First-principles data

HSEsol run on RuSi3Th in I4mm finished: density of states within about 0.4 eV of the Fermi level = 0.283 states/eV per atom